DFT (r2SCAN) predicts that YZr2RhPt2Zn3 (space group Amm2) has a reflectance at 450 nm of 50 %, a reflectance at 550 nm of 52 %, a reflectance at 633 nm of 51 % and a reflectance at 650 nm of 51 %.
DFT (r2SCAN) predicts that CoRh4Ga5 (space group P4/mmm) has a reflectance at 450 nm of 47 %, a reflectance at 550 nm of 45 %, a reflectance at 633 nm of 49 % and a reflectance at 650 nm of 49 %.